Calculated properties

## HfZrS3Se, phosphorus substitutional on sulfur (site 1 of 3) in a sheet, x_P = 16.7%
DFT (LDA) results
work function: 6.34 eV

## (11-20)-oriented WC-type molybdenum mononitride surface in #187, film 10.0 angstroms in thickness
rev-vdW-DF2 results
work function: 4.36 eV
lab value: MoN (phase not stated): work function = 5.33 eV (capacitor top electrode material)

## (100)-oriented SrAg2Sn2 surface in #139, film 4.6 angstroms in thickness
DFT (LDA) results
work function: 4.06 eV

## (0001)-oriented hcp rhodium metal surface in #194, film 4.4 angstroms in thickness
DFT-PBE results
work function: 5.17 eV
lab value: Rh (phase not stated): work function = 4.8 eV (polycrystal, from Richardson plot, thermionic emission)

## (101)-oriented ThCr2Si2-type BaRu2As2 surface, film 7.9 angstroms in thickness
DFT-r2SCAN results
work function: 4.16 eV

## LaYTe6 in #38, two-dimensional (2D) nanosheet, 1 monolayer
PBE+D3(BJ) results
work function: 4.86 eV

## tetragonal WSi2 in I4/mmm, (001) surface, 11.8 Å film
DFT-PBEsol results
work function: 4.54 eV
lab value: WSi2 (I4/mmm): work function = 4.7 eV (300 K)

## (100)-oriented WMoSi4 surface in #12, film 7.8 angstroms in thickness
RPBE results
work function: 4.39 eV

## (010)-oriented CoNiGe2 surface in #26, film 17.8 angstroms in thickness
DFT (LDA) results
work function: 4.46 eV

## Ge2S3Se, phosphorus substitutional on sulfur (site 1 of 3) in a sheet, x_P = 16.7%
DFT-r2SCAN results
remark: doubtful
work function: 6.01 eV

## Pd5AlI2, tellurium substitutional on iodine in a sheet, sublattice concentration 1/8
DFT-r2SCAN results
remark: doubtful
work function: 4.61 eV

## BaPtSi, (001) film, about 10 Å thick (on the ordered crystal's own axes)
DFT (LDA) results
work function: 3.27 eV

## niobium disulfide, two-dimensional (2D) nanosheet
optB88-vdW results
work function: 6.16 eV

## (110)-oriented LuYOsAg surface in #216, film 9.7 angstroms in thickness
DFT-PBEsol results
work function: 3.64 eV

## ZrTiGe2Si2 in C2, (100) surface, 6.6 Å film
DFT-PBE results
work function: 4.09 eV

## wilkmanite (trinickel tetraselenide), (001) face, film 10.5 angstroms in thickness
DFT-PBEsol results
work function: 5.19 eV